| Crystal | Space group | Case | Functional | Result |
|---|---|---|---|---|
| MnFeIr4Ga8 | C2/m | - | HSE | E_form -0.51 eV per atom |
| monoclinic ordered Mg0.4Cd0.6Te(100) | C2, No. 5 | d_slab = 10.2 Å | r²SCAN | IP 5.45 eV |
| hexagonal ordered Cs0.5K0.5S | P-62m, No. 189 | - | PET-OMAD-S (machine-learned potential) | elastic Debye temperature θD 183.7 K |
| wolframite-type GaTaO4 | P2/c | (010) surface, 11.2 Å film | HSE | IP 8.63 eV |